At the HSE06 ΔSCF on r²SCAN geometries level, the O_N–Cd_Ga complex in hexagonal gallium(III) nitride (charge 0, atom: N with 3 Ga at 1.89 to 1.90 Å and 1 Cd at 2.16 Å, 2.2 Å from the defect) (remark: such values missed their lab check) shows a N 1s core-electron binding energy shift (ΔCEBE) relative to the pristine lattice of -0.59 eV.
According to r²SCAN ΔSCF on r²SCAN+rVV10 geometries, an N atom (bonded to 2 C and Si) of intact adsorbed SiH2(NEt2)2 on dried a-SiO2 with strained, exposed Si atoms and 1.4 free OH groups per nm² (θ = 0.69 nm⁻²) (remark: not checked against measurements; one small patch, and a learned potential made the glass; the surface is metastable, as it has a lower form; at best metastable, as a reacted form is lower) has a shift in N 1s binding energy relative to N bonded to 2 C and Si in the gas-phase SiH2(NEt2)2 molecule of 1.13 eV, an initial-state part of the N 1s shift (relative to N bonded to 2 C and Si in gaseous SiH2(NEt2)2) of 1.77 eV and a final-state (screening) part of the N 1s shift (relative to N bonded to 2 C and Si in gaseous SiH2(NEt2)2) of -0.64 eV.
According to r²SCAN ΔSCF, the Si_B–Be_B complex in zinc-blende boron nitride (charge 0, atom: N with 2 B at 1.53 Å, 1 Si at 1.65 Å and 1 Be at 1.66 Å, 1.7 Å from the defect) (remark: such values missed their lab check) has a N 1s core-electron binding energy shift (ΔCEBE) relative to the pristine lattice of -0.51 eV, an initial-state contribution to the N 1s core-level shift relative to the perfect crystal of -0.68 eV and a final-state contribution to the N 1s core-level shift relative to the perfect crystal of 0.17 eV.
At the r²SCAN ΔSCF on r²SCAN+rVV10 geometries level, an N atom (bonded to 2 C and Zr, and to Ru of the surface; one of 3 alike) of intact adsorbed Zr(NEtMe)4 on pristine Ru(0001) (θ = 0.63 nm⁻²) (remark: not checked against measurements) shows a core-level N 1s binding-energy shift (relative to N bonded to 2 C and Zr in gaseous Zr(NEtMe)4, after adding the adsorbate-free surface's work function) of 0.93 eV, an initial-state part of the N 1s shift (relative to N bonded to 2 C and Zr in gaseous Zr(NEtMe)4, after adding the adsorbate-free surface's work function) of 3.08 eV and a final-state (screening) part of the N 1s shift (relative to N bonded to 2 C and Zr in gaseous Zr(NEtMe)4, after adding the adsorbate-free surface's work function) of -2.15 eV.
At the r²SCAN ΔSCF on r²SCAN+rVV10 geometries level, an N atom (in C4H12NSi; bonded to 2 C and Si, and to Al of the surface) of the adsorbed product of the step O-H* + SiH2(NEt2)2 → O-SiH2(NEt2)* + HNEt2 on chlorinated α-Al2O3(0001), with 5.1 terminal Cl and 5.1 bridging OH per nm² (θ = 0.73 nm⁻²) (remark: not checked against measurements; the product may have lower forms) shows a shift in N 1s binding energy relative to N bonded to 2 C and Si in the gas-phase SiH2(NEt2)2 molecule of 1.76 eV, an initial-state part of the N 1s shift (relative to N bonded to 2 C and Si in gaseous SiH2(NEt2)2) of 2.87 eV and a final-state (screening) part of the N 1s shift (relative to N bonded to 2 C and Si in gaseous SiH2(NEt2)2) of -1.11 eV.
At the CCSD(T) with a fixed core hole on r²SCAN+rVV10 geometries level, an N atom (bonded to H and 2 C) of gaseous pyrrole (isolated, in vacuum) shows a nitrogen 1s core-electron binding energy shift (ΔCEBE) from N bonded to 3 H in gaseous NH3 of 0.63 eV.
According to PBEsol ΔSCF on r²SCAN+rVV10 geometries, an N atom (bonded to 2 C and Hf, and to Zr of the surface; one of 2 alike) of intact adsorbed HfCp(NMe2)3 on clean monoclinic ZrO2(-111) slab (θ = 0.75 nm⁻²) (remark: not checked against measurements) has a N 1s CLS referenced to N bonded to 2 C and Hf in free CpHf(NMe2)3, average of 3 like atoms of -0.10 eV.
At the HSE06 ΔSCF on r²SCAN+rVV10 geometries level, an N atom (in C2H8AlN2; bonded to 2 H and N; accepting an H bond from N) of the adsorbed product of the step N-AlEt2* + N2H4 → N-AlEt(NHNH2)* + C2H6 (earlier: AlEt3 monomer binds at N-H and loses Et as C2H6) on AlN(10-10) with one NH2 on each surface Al atom and one H on each surface N atom (θ = 1.08 nm⁻²) (remark: not checked against measurements; the product may have lower forms) shows a ΔE_B(N 1s) relative to N coordinated by 2 H and one N in N2H4 gas of -1.92 eV.
At the r²SCAN ΔSCF on HSE06 geometries level, an N atom (bonded to 3 Ga at 1.94 to 1.95 Å and 1 Ge at 2.02 Å; bonded to the added Ge; 1.6 Å into the GaN from the interface at the Ga face (0001) of GaN) at a Ga dangling bond (backed by three N) with Ge in place of the Ga (charge 0; 0.6 Å into the GaN from the interface at the Ga face (0001) of GaN) in a stack of Al2SiO5/GaN(0001) (remark: atoms' shifts narrowly missed their lab check; one small model of the interface) shows a N 1s chemical shift relative to the same atom in the absence of the defect of -0.05 eV.
According to HSE06 ΔSCF on r²SCAN+rVV10 geometries, an N atom (in C2H6N; bonded to 2 C, and to Ge of the surface) of reacted Sn(NMe2)4 (split into C6H18N3Sn (on Ge) and C2H6N (on Ge)) on bare Ge(100), with buckled dimers (p(2×2)) (coverage 0.78 per nm²) (remark: not checked against measurements; other products may be lower) has a N 1s XPS peak shift in binding energy, referenced to the N site bonded to 2 C and Sn in the gas-phase TDMASn precursor of -0.82 eV.
According to HSE06 ΔSCF on r²SCAN+rVV10 geometries, an N atom (in C11H24N3Zr; bonded to 2 C and Zr, and to Hf of the surface) of reacted ZrCp(NMe2)3 (turned into C11H24N3Zr (with H from the slab, on Hf and O)) on HfO2(001) (monoclinic, hydroxylated, bridging OH at 7.6 nm⁻²) (θ = 0.95 nm⁻²) (remark: not checked against measurements; other products may be lower) has a ΔBE N 1s vs. isolated ZrCp(NMe2)3 molecule (N bonded to 2 C and Zr, 3-atom average) of 0.24 eV.
According to r²SCAN ΔSCF, the N_C–Mg_C complex in carbon (No. 227) (charge -1, atom: N with 3 C at 1.48 Å and 1 Mg at 1.81 Å, part of the defect) (remark: such values missed their lab check; one k-point can split like atoms by about 0.3 eV) has a N 1s core-level binding energy shift relative to substitutional N on the C site in charge state +1 of -3.75 eV, an initial-state N 1s binding-energy shift with respect to the N_C defect with charge +1 of -4.42 eV and a final-state contribution to the N 1s core-level shift relative to N on the C site in charge state +1 of 0.67 eV.
According to PBEsol ΔSCF on HSE06 geometries, an N atom (bonded to 3 Si at 1.69 to 1.94 Å; 4.3 Å from the defect's centre; 1.8 Å into the amorphous Si4O5N2 from the interface) at a Si dangling bond (backed by three Si, a model of the Pb1 centre) with added O (charge -1; 0.2 Å into the Si from the interface) in a stack of Si4O5N2/Si(001) stack (remark: atoms' shifts narrowly missed their lab check; one small model of the interface) has a N 1s binding energy shift relative to the average inside the defect-free amorphous Si4O5N2 of -1.99 eV, an initial-state part of ΔE_B(N 1s) w.r.t. the mean E_B of interior sites in amorphous Si4O5N2 with the defect absent of -1.51 eV and a screening contribution to the N 1s binding-energy shift with respect to the average inside the a-Si4O5N2 without the defect of -0.48 eV.
At the r²SCAN ΔSCF on HSE06 geometries level, an N atom (bonded to 3 Si at 1.66 to 1.76 Å; 5.3 Å from the defect's centre; 5.4 Å into the amorphous Si3N4 from the interface at the metal face (0001) of Al0.25Ga0.75N) at an N vacancy (charge 0; spin moment 1 μB; 3.7 Å into the amorphous Si3N4 from the interface at the N face (000-1) of Al0.25Ga0.75N) in a stack of Si3N4/Al0.25Ga0.75N structure with polar interfaces (remark: atoms' shifts narrowly missed their lab check; one small model of the interface; the mean of any spin-split line; the carrier is trapped on other atoms nearby) shows a N 1s chemical shift relative to the same atom in the absence of the defect of 0.09 eV.
According to r²SCAN ΔSCF on r²SCAN+rVV10 geometries, an N atom (in C6H14N; bonded to 2 C, and to Ti of the surface) of the adsorbed product of the step SiH3(NiPr2) → SiH3* + NiPr2* on bare (110) surface of rutile TiO2 (θ = 0.87 nm⁻²) (remark: not checked against measurements; the product may have lower forms) has a N 1s binding energy shift relative to N bonded to 2 C and Si in gas-phase SiH3(NiPr2) of -0.40 eV, an initial-state contribution to the N 1s core-level shift relative to N bonded to 2 C and Si in gaseous SiH3(NiPr2) of 1.73 eV and a final-state (screening) contribution to the N 1s core-level shift relative to N bonded to 2 C and Si in gaseous SiH3(NiPr2) of -2.13 eV.
According to PBEsol ΔSCF on r²SCAN+rVV10 geometries, an N atom (bonded to 2 C and Si, and to Si of the surface; N-C 1.51 to 1.52 Å, N-Si 1.93 Å, N-surface Si 1.86 Å) of intact adsorbed SiH2(NEt2)2 on bare β-Si3N4 (0001) surface (θ = 0.67 nm⁻²) (remark: not checked against measurements; the surface is metastable, as it has a lower form; partly dissociated, with a bond stretched by over 18%; at best metastable, as a reacted form is lower) has a shift in N 1s binding energy relative to N bonded to 2 C and Si in the gas-phase SiH2(NEt2)2 molecule of 1.56 eV.